| Crystal | Symmetry | System | Functional | Result |
|---|---|---|---|---|
| ordered Ga0.2Al0.8As0.6Sb0.4 | R3m | - | PBEsol | elastic stiffness c13 32.84 GPa; elastic stiffness c33 124.5 GPa; elastic stiffness c44 30.61 GPa; Poisson's ratio (Hill) 0.265; Vickers hardness predicted by an empirical model 5.294 GPa; polycrystalline longitudinal elastic wave velocity vl 5.072 km s⁻¹ |
| TiGeO4 | I-4m2 | -2% (001) biaxial strain | r2SCAN | cell volume per atom 10.9 Å3/atom |